First-principles data

Within r2SCAN, Co7Pd [P-6m2] is found to have a V/N of 11 A^3/atom.
Within r²SCAN+rVV10, Gd2Os [Pnma] is found to have a V/N of 24 A^3/atom.